Relaxed structures from a DFT study of Mo on N's site in free-standing monolayer h-BN

They can include metastable forms and reference structures, such as a clean host or a free molecule. Learned potentials proposed many of the starting structures, and made any amorphous part.

A slab (B81MoN80, net moment 3 μB), relaxed in HSE06:
162
Lattice="22.4557 0 0 -11.2278 19.4472 0 0 0 16" pbc="T T F"
B 9.979 0 6.832
B 12.477 0 6.833
N 9.98 1.44 6.832
N 12.476 1.44 6.832
B 11.228 2.16 6.825
N 8.732 3.601 6.846
N 11.228 3.601 6.82
N 13.724 3.601 6.846
B 9.98 4.321 6.824
B 12.476 4.321 6.824
N 9.98 5.762 6.815
N 12.476 5.762 6.815
B 8.732 6.482 6.826
B 11.228 6.482 6.809
B 13.724 6.482 6.825
N 6.237 7.922 6.847
N 8.732 7.923 6.816
N 11.228 7.923 6.805
N 13.724 7.923 6.815
N 16.219 7.922 6.846
B 7.485 8.643 6.825
B 9.98 8.643 6.809
B 12.476 8.643 6.809
B 14.971 8.643 6.824
N -4.99 10.083 6.832
N -2.494 10.082 6.849
N 4.99 10.083 6.833
N 7.485 10.084 6.821
N 9.98 10.084 6.816
N 12.476 10.084 6.815
N 14.971 10.084 6.819
B -6.237 10.804 6.825
B -3.742 10.803 6.832
B -1.247 10.802 6.842
B 1.247 10.802 6.843
B 3.742 10.803 6.834
B 6.237 10.804 6.827
B 8.733 10.805 6.825
B 11.228 10.805 6.826
B 13.723 10.805 6.824
N -6.238 12.245 6.831
N -3.743 12.244 6.822
N -1.248 12.244 6.82
N 1.248 12.244 6.821
N 3.743 12.244 6.824
N 6.238 12.245 6.833
N 8.733 12.246 6.847
N 13.723 12.246 6.845
B -4.991 12.966 6.832
B -2.495 12.965 6.819
B 0 12.964 6.816
B 2.495 12.965 6.821
B 4.991 12.966 6.834
N -4.992 14.407 6.848
N -2.496 14.406 6.82
N 0 14.405 6.811
N 2.496 14.406 6.821
B -3.744 15.127 6.841
B -1.248 15.126 6.816
B 1.248 15.126 6.816
B 3.744 15.127 6.843
N -1.248 16.567 6.82
N 1.248 16.567 6.821
B -2.497 17.287 6.841
B 0 17.287 6.82
B 2.497 17.287 6.842
N -2.497 18.727 6.849
N 0 18.727 6.823
N 2.497 18.727 6.85
B 7.482 0 6.889
B 14.974 0 6.89
N 7.484 1.441 6.89
N 14.972 1.441 6.891
B 6.236 2.161 6.947
B 8.731 2.16 6.853
B 13.724 2.16 6.854
B 16.22 2.16 6.947
N 6.237 3.601 6.933
N 16.219 3.601 6.933
B 7.484 4.321 6.875
B 14.972 4.321 6.875
N 4.99 5.761 6.934
N 7.484 5.762 6.856
N 14.971 5.762 6.855
N 17.466 5.761 6.933
B -3.741 6.481 6.947
B 3.742 6.481 6.948
B 6.236 6.481 6.875
B 16.22 6.481 6.875
N -3.742 7.921 6.891
N -1.247 7.919 6.936
N 1.247 7.919 6.936
N 3.742 7.921 6.892
B -4.989 8.642 6.853
B -2.494 8.64 6.89
B 0 8.64 6.911
B 2.494 8.64 6.891
B 4.989 8.642 6.855
N 0 10.081 6.86
N 2.495 10.082 6.85
N 11.228 12.246 6.855
B -7.486 12.966 6.853
B 7.486 12.966 6.855
B 9.981 12.967 6.875
B 12.475 12.967 6.875
N -7.486 14.407 6.89
N 4.992 14.407 6.851
N 7.486 14.407 6.892
N 9.981 14.406 6.934
N 12.475 14.406 6.933
B -8.733 15.127 6.947
B -6.239 15.128 6.889
B 6.24 15.128 6.891
B 8.733 15.127 6.948
N -6.241 16.569 6.934
N -3.745 16.567 6.859
N 3.745 16.567 6.86
N 6.241 16.569 6.937
B -4.993 17.288 6.909
B 4.993 17.288 6.911
N -4.994 18.728 6.934
N 4.994 18.728 6.936
B 4.987 0.001 7.023
B 17.469 0.001 7.025
N 4.991 1.441 7.029
N 17.465 1.441 7.03
B 4.989 4.321 6.987
B 17.467 4.321 6.987
N -2.496 5.762 7.03
N 2.496 5.762 7.031
B -1.247 6.479 7.024
B 1.247 6.479 7.025
B 11.228 15.127 6.987
N -8.733 16.565 7.029
N 8.733 16.565 7.031
B -7.488 17.289 7.023
B 7.488 17.289 7.025
N 3.746 3.603 7.108
N 18.71 3.603 7.108
N 0 5.757 7.107
N 11.228 16.562 7.109
N -7.49 18.73 7.106
N 7.49 18.73 7.107
B 3.747 2.161 7.154
B 18.709 2.161 7.154
B -2.497 4.325 7.154
B 2.498 4.325 7.155
B -9.978 17.283 7.154
B 9.979 17.283 7.155
B 2.497 -0.001 7.298
B 19.959 -0.001 7.299
B 0 4.324 7.298
N 2.513 1.445 7.364
N 19.943 1.445 7.364
N -1.26 3.615 7.364
N 1.261 3.614 7.365
N -9.975 18.709 7.364
N 9.975 18.709 7.365
B 1.319 2.202 7.709
B 21.137 2.202 7.708
B 11.228 19.365 7.708
Mo 0 1.441 9.195

A slab (B81MoN80, charge -1, net moment 2 μB), relaxed in r2SCAN+rVV10:
162
Lattice="22.4948 0 0 -11.2474 19.4811 0 0 0 16" pbc="T T F"
N -1.249 12.265 6.749
B 0 12.987 6.744
N -2.5 14.431 6.749
N 0 14.43 6.738
B -1.25 15.152 6.745
B 1.251 15.152 6.748
B 7.492 -0.001 6.84
B 9.996 -0.001 6.781
B 12.5 -0.001 6.785
B 15.004 -0.001 6.849
N 9.997 1.442 6.79
N 12.499 1.442 6.793
B 8.743 2.162 6.818
B 11.248 2.163 6.788
B 13.752 2.162 6.824
N 8.746 3.606 6.817
N 11.248 3.606 6.789
N 13.749 3.606 6.822
B 9.995 4.327 6.796
B 12.5 4.327 6.798
N 7.496 5.771 6.834
N 9.997 5.771 6.788
N 12.498 5.771 6.79
N 14.999 5.771 6.838
B 8.744 6.491 6.8
B 11.248 6.492 6.782
B 13.751 6.491 6.803
N 3.747 7.934 6.85
N 6.246 7.935 6.814
N 8.747 7.936 6.786
N 11.248 7.937 6.776
N 13.748 7.936 6.788
N 16.249 7.935 6.816
B -4.994 8.655 6.815
B -2.495 8.652 6.838
B 2.496 8.652 6.838
B 4.994 8.655 6.814
B 7.495 8.657 6.792
B 9.997 8.659 6.78
B 12.499 8.659 6.78
B 15 8.657 6.793
N -4.997 10.101 6.783
N -2.498 10.1 6.788
N 0 10.1 6.793
N 2.498 10.1 6.789
N 4.998 10.101 6.785
N 7.498 10.102 6.784
N 9.998 10.103 6.786
N 12.498 10.103 6.786
N 14.998 10.102 6.782
B -6.247 10.824 6.78
B -3.747 10.821 6.775
B -1.249 10.82 6.775
B 1.249 10.82 6.776
B 3.747 10.821 6.777
B 6.247 10.824 6.783
B 8.747 10.826 6.793
B 11.248 10.827 6.799
B 13.748 10.826 6.791
N -6.248 12.267 6.782
N -3.749 12.266 6.759
N 1.25 12.265 6.751
N 3.749 12.266 6.764
N 6.249 12.267 6.788
N 8.748 12.269 6.817
N 11.248 12.269 6.833
N 13.747 12.269 6.813
B -7.499 12.993 6.812
B -4.999 12.99 6.774
B -2.499 12.987 6.75
B 2.5 12.987 6.755
B 4.999 12.99 6.78
B 7.499 12.993 6.818
N -7.499 14.434 6.848
N -4.999 14.432 6.787
N 2.5 14.431 6.755
N 5 14.432 6.796
B -6.251 15.158 6.837
B -3.751 15.154 6.775
B 3.751 15.154 6.783
B 6.252 15.158 6.845
N -3.75 16.596 6.793
N -1.25 16.595 6.753
N 1.25 16.595 6.756
N 3.75 16.596 6.802
B -2.502 17.317 6.778
B 0 17.317 6.757
B 2.502 17.317 6.785
N -2.501 18.759 6.792
N 0 18.759 6.768
N 2.501 18.759 6.799
N 7.495 1.442 6.852
N 15 1.442 6.861
B 6.238 2.161 6.922
B 16.257 2.161 6.93
N 6.246 3.606 6.918
N 16.249 3.606 6.926
B 7.491 4.325 6.854
B 15.004 4.325 6.86
N 4.996 5.77 6.917
N 17.499 5.77 6.922
B -3.74 6.486 6.924
B 3.741 6.486 6.92
B 6.241 6.489 6.853
B 16.254 6.489 6.857
N -3.747 7.934 6.851
N -1.248 7.934 6.881
N 1.248 7.934 6.881
B 0 8.652 6.851
B 9.998 12.996 6.854
B 12.497 12.996 6.852
N 7.499 14.434 6.856
N 9.998 14.434 6.92
N 12.497 14.434 6.918
B -8.75 15.163 6.92
B 8.75 15.163 6.925
N -6.25 16.598 6.88
N 6.25 16.598 6.89
B -5.004 17.319 6.851
B 5.004 17.319 6.861
N -5.002 18.76 6.882
N 5.002 18.759 6.892
B 4.988 0 6.983
B 17.507 0 6.993
N 4.997 1.442 7.002
N 17.498 1.442 7.011
B 4.987 4.322 6.984
B 17.508 4.322 6.991
N -2.497 5.771 7.004
N 2.497 5.771 7.001
B -1.245 6.484 6.984
B 1.245 6.484 6.983
B 11.248 15.166 6.986
N -8.748 16.597 7.001
N 8.748 16.597 7.007
B -7.504 17.326 6.983
B 7.504 17.325 6.991
N 3.751 3.608 7.119
N 18.745 3.608 7.126
N 0 5.768 7.065
N 11.248 16.593 7.122
N -7.501 18.761 7.064
N 7.502 18.761 7.073
B 3.737 2.156 7.155
B 18.759 2.156 7.162
B -2.486 4.322 7.159
B 2.486 4.322 7.154
B -9.997 17.331 7.156
B 9.997 17.331 7.159
B 2.492 0.005 7.282
B 20.004 0.005 7.288
B 0 4.32 7.283
N 2.516 1.443 7.37
N 19.98 1.443 7.376
N -1.257 3.622 7.373
N 1.258 3.622 7.37
N -9.989 18.745 7.371
N 9.99 18.745 7.374
B 1.318 2.204 7.819
B 21.179 2.204 7.823
B 11.249 19.403 7.822
Mo 0.003 1.443 9.262

A slab (B81MoN80, charge -1, net moment 4 μB), relaxed in r2SCAN+rVV10:
162
Lattice="22.4948 0 0 -11.2474 19.4811 0 0 0 16" pbc="T T F"
N 7.498 10.102 6.748
B 6.247 10.824 6.748
N 3.749 12.266 6.746
B 7.492 0 6.831
B 9.996 -0.001 6.769
B 12.5 -0.001 6.759
B 15.003 0 6.806
N 7.496 1.442 6.825
N 9.997 1.442 6.763
N 12.498 1.442 6.756
N 14.999 1.442 6.809
B 8.744 2.163 6.787
B 11.248 2.163 6.755
B 13.751 2.163 6.779
N 8.746 3.606 6.778
N 11.248 3.607 6.752
N 13.749 3.607 6.778
B 7.492 4.326 6.809
B 9.996 4.327 6.76
B 12.499 4.327 6.761
B 15.003 4.326 6.814
N 7.497 5.771 6.788
N 9.997 5.771 6.755
N 12.498 5.772 6.761
N 14.998 5.771 6.803
B 6.243 6.49 6.805
B 8.745 6.492 6.764
B 11.248 6.493 6.756
B 13.75 6.492 6.778
B 16.252 6.49 6.828
N -3.747 7.936 6.842
N 3.747 7.935 6.811
N 6.247 7.936 6.771
N 8.747 7.936 6.754
N 11.248 7.937 6.758
N 13.748 7.937 6.776
N 16.248 7.936 6.806
B -4.995 8.656 6.815
B -2.496 8.653 6.839
B 0 8.653 6.844
B 2.496 8.653 6.813
B 4.995 8.655 6.776
B 7.496 8.657 6.756
B 9.997 8.659 6.756
B 12.498 8.659 6.769
B 14.999 8.658 6.789
N -4.997 10.101 6.801
N -2.498 10.1 6.808
N 0 10.1 6.801
N 2.499 10.1 6.775
N 4.998 10.101 6.751
N 9.998 10.102 6.762
N 12.498 10.102 6.778
N 14.998 10.102 6.79
B -6.247 10.824 6.798
B -3.747 10.822 6.802
B -1.249 10.82 6.798
B 1.249 10.82 6.779
B 3.748 10.821 6.756
B 8.748 10.826 6.761
B 11.248 10.826 6.781
B 13.748 10.826 6.793
N -6.248 12.267 6.807
N -3.748 12.266 6.797
N -1.249 12.266 6.784
N 1.25 12.265 6.764
N 6.249 12.267 6.75
N 8.748 12.268 6.778
N 11.248 12.268 6.808
N 13.747 12.268 6.813
B -7.498 12.992 6.825
B -4.999 12.989 6.808
B -2.499 12.987 6.792
B 0.001 12.987 6.772
B 2.5 12.987 6.754
B 5 12.99 6.752
B 7.499 12.992 6.777
B 9.998 12.994 6.817
B 12.497 12.994 6.836
N -4.999 14.432 6.821
N -2.499 14.431 6.792
N 0.001 14.431 6.768
N 2.5 14.431 6.753
N 5 14.432 6.764
N 7.499 14.433 6.808
B -3.75 15.154 6.812
B -1.25 15.152 6.779
B 1.251 15.152 6.76
B 3.752 15.154 6.764
B 6.252 15.158 6.804
N -3.75 16.596 6.82
N -1.25 16.595 6.776
N 1.251 16.595 6.758
N 3.751 16.596 6.776
N 6.252 16.598 6.844
B -2.501 17.317 6.796
B 0.001 17.317 6.763
B 2.503 17.317 6.767
B 5.004 17.32 6.822
N -2.501 18.759 6.792
N 0 18.759 6.757
N 2.502 18.76 6.769
N 5.003 18.76 6.844
B 17.506 0.002 6.939
N 17.497 1.443 6.949
B 6.241 2.162 6.884
B 16.255 2.162 6.873
N 6.247 3.606 6.867
N 16.248 3.607 6.867
B 4.99 4.324 6.925
B 17.505 4.324 6.931
N 4.997 5.771 6.862
N 17.498 5.771 6.88
B -3.743 6.488 6.894
B 1.246 6.484 6.95
B 3.743 6.488 6.874
N -1.248 7.933 6.871
N 1.249 7.933 6.859
N -7.498 14.432 6.856
N 9.998 14.433 6.872
N 12.498 14.432 6.89
B -8.749 15.16 6.907
B -6.251 15.157 6.856
B 8.75 15.161 6.875
B 11.248 15.162 6.938
N -6.25 16.598 6.89
B -5.003 17.319 6.864
B 7.505 17.324 6.94
N -5.002 18.76 6.878
B 4.99 0.002 6.966
N 4.998 1.443 6.966
N -2.499 5.772 6.965
N 0 5.766 7.031
N 2.499 5.771 6.954
B -1.246 6.485 6.958
N -8.748 16.596 6.98
N 8.749 16.596 6.952
B -7.504 17.324 6.975
N -7.503 18.763 7.047
N 7.504 18.763 7.019
B 3.741 2.16 7.101
B 18.754 2.16 7.091
N 3.752 3.609 7.051
N 18.743 3.609 7.052
B -2.491 4.324 7.098
B 2.491 4.324 7.095
N 11.247 16.592 7.059
B -9.998 17.326 7.108
B 9.998 17.326 7.096
B 2.492 0.005 7.248
B 20.002 0.004 7.232
B 0 4.321 7.238
N 2.515 1.449 7.313
N 19.98 1.448 7.302
N -1.262 3.618 7.306
N 1.262 3.619 7.307
N -9.995 18.744 7.314
N 9.994 18.744 7.305
B 1.302 2.196 7.711
B 21.191 2.195 7.707
B 11.246 19.421 7.711
Mo -0.004 1.444 9.254

A slab (B81MoN80, charge -1, net moment 2 μB), relaxed in HSE06:
162
Lattice="22.4557 0 0 -11.2278 19.4472 0 0 0 16" pbc="T T F"
B 0 12.964 6.746
N 0 14.405 6.738
B -1.248 15.126 6.745
B 1.248 15.126 6.746
B 7.478 -0.001 6.843
B 9.978 -0.001 6.785
B 12.478 -0.001 6.786
B 14.978 -0.001 6.844
N 9.979 1.44 6.801
N 12.477 1.44 6.801
B 8.727 2.158 6.832
B 11.228 2.159 6.803
B 13.729 2.158 6.832
N 8.731 3.6 6.84
N 11.228 3.6 6.814
N 13.725 3.6 6.84
B 9.978 4.319 6.825
B 12.478 4.319 6.825
N 9.979 5.761 6.828
N 12.476 5.761 6.827
B 8.729 6.48 6.839
B 11.228 6.481 6.825
B 13.727 6.48 6.837
N 6.235 7.922 6.844
N 8.732 7.923 6.83
N 11.228 7.923 6.825
N 13.724 7.923 6.828
N 16.22 7.922 6.841
B -4.985 8.64 6.833
B -2.491 8.637 6.844
B 2.491 8.637 6.846
B 4.985 8.639 6.836
B 7.482 8.642 6.83
B 9.979 8.644 6.827
B 12.477 8.644 6.826
B 14.974 8.642 6.827
N -4.989 10.083 6.803
N -2.494 10.082 6.796
N 0 10.082 6.796
N 2.494 10.082 6.798
N 4.989 10.083 6.806
N 7.484 10.084 6.82
N 9.98 10.085 6.832
N 12.476 10.085 6.831
N 14.971 10.084 6.817
B -6.236 10.805 6.807
B -3.741 10.802 6.788
B -1.247 10.801 6.78
B 1.247 10.801 6.781
B 3.741 10.802 6.79
B 6.236 10.805 6.81
B 8.732 10.807 6.831
B 11.228 10.808 6.842
B 13.724 10.807 6.829
N -6.238 12.246 6.805
N -3.742 12.245 6.771
N -1.247 12.244 6.753
N 1.248 12.244 6.754
N 3.743 12.245 6.773
N 6.238 12.246 6.808
N 8.733 12.247 6.847
N 13.723 12.247 6.845
B -7.486 12.971 6.837
B -4.991 12.967 6.789
B -2.495 12.965 6.757
B 2.495 12.965 6.758
B 4.991 12.967 6.792
B 7.486 12.971 6.839
N -4.991 14.407 6.797
N -2.495 14.406 6.753
N 2.496 14.406 6.754
N 4.991 14.407 6.8
B -6.241 15.132 6.847
B -3.745 15.128 6.78
B 3.745 15.128 6.782
B 6.241 15.132 6.849
N -3.744 16.567 6.795
N -1.248 16.566 6.751
N 1.248 16.566 6.752
N 3.744 16.567 6.797
B -2.498 17.287 6.778
B 0 17.287 6.755
B 2.498 17.287 6.779
N -2.497 18.727 6.794
N 0 18.727 6.768
N 2.497 18.727 6.795
N 7.482 1.44 6.86
N 14.974 1.44 6.86
B 6.227 2.157 6.928
B 16.229 2.157 6.929
N 6.234 3.6 6.931
N 16.221 3.6 6.93
B 7.477 4.317 6.876
B 14.978 4.318 6.875
N 4.987 5.76 6.932
N 7.483 5.761 6.864
N 14.973 5.761 6.862
N 17.469 5.76 6.93
B -3.734 6.475 6.928
B 3.734 6.474 6.93
B 6.23 6.478 6.878
B 16.226 6.478 6.876
N -3.74 7.92 6.86
N -1.246 7.92 6.881
N 1.246 7.92 6.883
N 3.74 7.92 6.863
B 0 8.637 6.852
N 11.228 12.247 6.869
B 9.981 12.973 6.883
B 12.475 12.973 6.882
N -7.486 14.409 6.864
N 7.486 14.409 6.867
N 9.981 14.409 6.938
N 12.475 14.409 6.937
B -8.735 15.137 6.934
B 8.735 15.137 6.936
N -6.24 16.569 6.884
N 6.24 16.569 6.887
B -4.995 17.289 6.853
B 4.996 17.289 6.855
N -4.994 18.727 6.882
N 4.994 18.727 6.884
B 4.979 0.001 6.983
B 17.477 0.001 6.985
N 4.987 1.439 7.002
N 17.469 1.439 7.004
B 4.978 4.314 6.993
B 17.478 4.314 6.992
N -2.492 5.76 7.001
N 2.492 5.76 7.003
B -1.242 6.472 6.981
B 1.242 6.472 6.982
B 11.228 15.14 6.999
N -8.733 16.569 7.007
N 8.733 16.569 7.01
B -7.491 17.296 6.985
B 7.491 17.296 6.988
N 3.743 3.601 7.118
N 18.713 3.602 7.118
N 0 5.757 7.06
N 11.228 16.565 7.126
N -7.489 18.729 7.063
N 7.49 18.729 7.066
B 3.728 2.152 7.153
B 18.728 2.152 7.154
B -2.48 4.313 7.153
B 2.48 4.313 7.153
B -9.98 17.303 7.159
B 9.98 17.303 7.161
B 2.486 0.005 7.28
B 19.97 0.006 7.282
B 0 4.311 7.277
N 2.509 1.441 7.365
N 19.947 1.441 7.368
N -1.255 3.613 7.365
N 1.255 3.613 7.365
N -9.973 18.715 7.371
N 9.974 18.715 7.372
B 1.307 2.195 7.811
B 21.149 2.196 7.812
B 11.228 19.38 7.815
Mo 0 1.444 9.262

A slab (B81MoN80, charge -2, net moment 3 μB), relaxed in r2SCAN+rVV10:
162
Lattice="22.4948 0 0 -11.2474 19.4811 0 0 0 16" pbc="T T F"
N 0 14.43 6.748
B 7.492 -0.001 6.847
B 9.996 -0.001 6.793
B 12.5 -0.001 6.793
B 15.003 -0.001 6.848
N 9.997 1.442 6.805
N 12.498 1.442 6.806
B 8.743 2.162 6.835
B 11.248 2.163 6.807
B 13.752 2.162 6.835
N 8.746 3.606 6.84
N 11.248 3.607 6.815
N 13.749 3.606 6.841
B 9.996 4.327 6.825
B 12.5 4.327 6.825
N 9.997 5.771 6.825
N 12.498 5.771 6.825
B 8.745 6.492 6.835
B 11.248 6.492 6.821
B 13.751 6.492 6.835
N 6.247 7.936 6.84
N 8.747 7.936 6.824
N 11.248 7.937 6.819
N 13.748 7.936 6.825
N 16.249 7.936 6.841
B -4.994 8.655 6.835
B -2.495 8.653 6.848
B 2.496 8.653 6.848
B 4.995 8.655 6.835
B 7.495 8.657 6.825
B 9.997 8.659 6.821
B 12.498 8.659 6.821
B 15 8.657 6.825
N -4.997 10.101 6.805
N -2.498 10.1 6.801
N 0 10.1 6.802
N 2.499 10.1 6.801
N 4.998 10.101 6.805
N 7.498 10.102 6.814
N 9.998 10.103 6.824
N 12.498 10.103 6.824
N 14.998 10.102 6.814
B -6.247 10.824 6.807
B -3.747 10.821 6.793
B -1.249 10.82 6.787
B 1.249 10.82 6.787
B 3.748 10.821 6.792
B 6.247 10.824 6.807
B 8.747 10.826 6.825
B 11.248 10.827 6.835
B 13.748 10.826 6.825
N -6.248 12.267 6.805
N -3.749 12.266 6.776
N -1.249 12.265 6.762
N 1.25 12.265 6.761
N 3.749 12.266 6.776
N 6.249 12.267 6.805
N 8.748 12.268 6.84
N 13.747 12.268 6.84
B -7.499 12.993 6.834
B -4.999 12.99 6.792
B -2.499 12.987 6.765
B 0 12.987 6.756
B 2.5 12.987 6.765
B 5 12.99 6.792
B 7.499 12.993 6.834
N -4.999 14.432 6.8
N -2.499 14.431 6.761
N 2.5 14.431 6.761
N 5 14.432 6.801
B -6.251 15.158 6.847
B -3.751 15.154 6.786
B -1.25 15.152 6.756
B 1.251 15.152 6.756
B 3.751 15.154 6.786
B 6.252 15.158 6.847
N -3.75 16.596 6.801
N -1.25 16.595 6.762
N 1.25 16.595 6.762
N 3.751 16.596 6.801
B -2.502 17.317 6.787
B 0 17.317 6.765
B 2.502 17.317 6.787
N -2.501 18.759 6.801
N 0 18.759 6.776
N 2.501 18.759 6.801
N 7.496 1.442 6.862
N 15 1.442 6.862
B 6.239 2.161 6.929
B 16.257 2.161 6.929
N 6.246 3.606 6.93
N 16.249 3.606 6.93
B 7.491 4.325 6.875
B 15.004 4.325 6.876
N 4.996 5.771 6.93
N 7.496 5.771 6.861
N 14.999 5.771 6.861
N 17.499 5.77 6.931
B -3.741 6.487 6.93
B 3.741 6.487 6.929
B 6.242 6.489 6.876
B 16.254 6.489 6.876
N -3.746 7.935 6.863
N -1.248 7.934 6.885
N 1.249 7.934 6.885
N 3.747 7.935 6.862
B 0 8.653 6.857
N 11.248 12.268 6.861
B 9.998 12.996 6.875
B 12.497 12.996 6.875
N -7.499 14.434 6.862
N 7.499 14.433 6.862
N 9.998 14.434 6.93
N 12.497 14.434 6.93
B -8.75 15.163 6.928
B 8.75 15.163 6.929
N -6.25 16.598 6.884
N 6.25 16.598 6.884
B -5.003 17.319 6.856
B 5.004 17.319 6.856
N -5.002 18.76 6.884
N 5.002 18.76 6.885
B 4.989 0 6.982
B 17.507 0 6.983
N 4.997 1.442 7.001
N 17.499 1.442 7.001
B 4.987 4.322 6.992
B 17.508 4.322 6.992
N -2.497 5.771 7.002
N 2.497 5.771 7.002
B -1.244 6.485 6.984
B 1.245 6.485 6.983
B 11.248 15.165 6.992
N -8.748 16.598 7.001
N 8.748 16.597 7.001
B -7.504 17.325 6.982
B 7.504 17.325 6.983
N 3.75 3.608 7.118
N 18.745 3.608 7.119
N 0 5.768 7.06
N 11.248 16.594 7.118
N -7.502 18.762 7.059
N 7.502 18.761 7.059
B 3.737 2.156 7.151
B 18.759 2.156 7.151
B -2.486 4.322 7.152
B 2.486 4.322 7.152
B -9.997 17.332 7.151
B 9.997 17.332 7.151
B 2.491 0.005 7.274
B 20.004 0.005 7.274
B 0 4.32 7.275
N 2.515 1.443 7.361
N 19.98 1.443 7.361
N -1.257 3.621 7.361
N 1.258 3.621 7.362
N -9.99 18.746 7.361
N 9.99 18.746 7.361
B 1.316 2.203 7.809
B 21.179 2.203 7.809
B 11.248 19.404 7.809
Mo 0 1.443 9.252

A slab (B81MoN80, charge -2, net moment 5 μB), relaxed in r2SCAN+rVV10:
162
Lattice="22.4948 0 0 -11.2474 19.4811 0 0 0 16" pbc="T T F"
N -3.749 12.266 6.749
N -1.249 12.265 6.74
N 1.25 12.265 6.742
B -2.499 12.987 6.742
B 0 12.987 6.735
B 2.5 12.987 6.744
N -2.5 14.431 6.74
N 0 14.43 6.729
N 2.5 14.431 6.743
B -1.25 15.152 6.735
B 1.251 15.152 6.736
N -1.25 16.595 6.741
N 1.251 16.595 6.742
B 0 17.317 6.743
B 7.493 0 6.825
B 9.996 -0.001 6.766
B 12.499 -0.001 6.767
B 15.003 0 6.828
N 7.496 1.442 6.834
N 9.997 1.442 6.773
N 12.498 1.442 6.774
N 14.999 1.442 6.836
B 8.744 2.163 6.801
B 11.248 2.163 6.771
B 13.751 2.163 6.802
N 8.747 3.607 6.8
N 11.248 3.607 6.773
N 13.749 3.607 6.8
B 7.493 4.326 6.835
B 9.996 4.327 6.781
B 12.499 4.327 6.781
B 15.002 4.326 6.834
N 7.497 5.771 6.817
N 9.997 5.771 6.776
N 12.498 5.771 6.776
N 14.998 5.771 6.815
B 6.244 6.49 6.836
B 8.746 6.492 6.788
B 11.248 6.493 6.771
B 13.75 6.492 6.787
B 16.251 6.49 6.833
N -3.747 7.935 6.833
N 3.748 7.935 6.836
N 6.247 7.936 6.802
N 8.747 7.936 6.777
N 11.248 7.937 6.768
N 13.748 7.936 6.775
N 16.248 7.936 6.798
B -4.995 8.656 6.799
B -2.496 8.653 6.824
B 0 8.653 6.84
B 2.497 8.653 6.827
B 4.996 8.656 6.803
B 7.496 8.657 6.782
B 9.997 8.659 6.772
B 12.498 8.659 6.771
B 14.999 8.657 6.779
N -4.998 10.101 6.771
N -2.498 10.099 6.777
N 0 10.099 6.783
N 2.499 10.099 6.779
N 4.998 10.101 6.775
N 7.498 10.102 6.774
N 9.998 10.102 6.777
N 12.498 10.102 6.775
N 14.998 10.102 6.771
B -6.247 10.823 6.769
B -3.747 10.821 6.764
B -1.249 10.82 6.766
B 1.249 10.82 6.767
B 3.748 10.821 6.767
B 6.248 10.823 6.773
B 8.748 10.825 6.782
B 11.248 10.826 6.787
B 13.748 10.825 6.78
N -6.248 12.267 6.771
N 3.749 12.266 6.753
N 6.249 12.267 6.775
N 8.748 12.268 6.802
N 11.248 12.268 6.816
N 13.747 12.268 6.799
B -7.499 12.991 6.799
B -4.999 12.989 6.764
B 5 12.989 6.768
B 7.499 12.991 6.803
B 9.998 12.993 6.836
B 12.497 12.993 6.834
N -7.499 14.433 6.833
N -5 14.432 6.776
N 5 14.432 6.781
N 7.499 14.433 6.837
B -6.251 15.157 6.824
B -3.751 15.154 6.765
B 3.751 15.154 6.769
B 6.252 15.157 6.829
N -3.751 16.596 6.782
N 3.751 16.596 6.786
B -5.003 17.319 6.839
B -2.502 17.317 6.766
B 2.502 17.317 6.768
B 5.004 17.319 6.843
N -2.501 18.76 6.778
N 0 18.759 6.752
N 2.502 18.76 6.78
B 6.242 2.162 6.9
B 16.254 2.162 6.902
N 6.247 3.607 6.893
N 16.248 3.607 6.893
N 4.998 5.771 6.894
N 17.498 5.771 6.892
B -3.743 6.489 6.899
B 3.744 6.489 6.902
N -1.248 7.933 6.867
N 1.249 7.933 6.869
N 9.998 14.432 6.895
N 12.497 14.432 6.893
B -8.749 15.159 6.9
B 8.75 15.159 6.904
N -6.251 16.598 6.867
N 6.252 16.598 6.872
N -5.003 18.76 6.867
N 5.003 18.76 6.871
B 4.99 0.001 6.967
B 17.505 0.001 6.972
N 4.999 1.443 6.98
N 17.497 1.443 6.983
B 4.992 4.325 6.954
B 17.504 4.325 6.953
N -2.499 5.772 6.979
N 0 5.766 7.049
N 2.499 5.772 6.982
B -1.246 6.485 6.967
B 1.247 6.485 6.969
B 11.248 15.16 6.955
N -8.748 16.595 6.981
N 8.748 16.595 6.985
B -7.504 17.323 6.968
B 7.504 17.323 6.973
N -7.503 18.762 7.049
B 3.743 2.16 7.12
B 18.753 2.161 7.123
N 3.753 3.609 7.078
N 18.743 3.609 7.078
B -2.492 4.325 7.121
B 2.493 4.325 7.122
N 11.248 16.591 7.081
B -9.997 17.324 7.123
B 9.998 17.324 7.126
N 7.504 18.762 7.054
B 2.494 0.003 7.262
B 20.002 0.003 7.266
N 2.516 1.448 7.33
N 19.979 1.448 7.334
N -1.262 3.62 7.332
N 1.262 3.619 7.332
B 0 4.322 7.262
N -9.993 18.743 7.334
N 9.994 18.743 7.337
B 1.306 2.196 7.731
B 21.189 2.198 7.733
B 11.249 19.417 7.734
Mo 0.001 1.445 9.271
